We ran PET-OMAD-S (machine-learned potential) on Hf1 N5 Nb2 Zr2 (space group #107) (at 10 GPa) and found that its atomic volume is 10.8 A^3/atom.
When Ge1 Si1 (space group #166) (-0.5% biaxial strain in the (0001) plane) is calculated with GGA-PBEsol, the calculated lowest direct band-gap energy E_dir is 0.929 eV.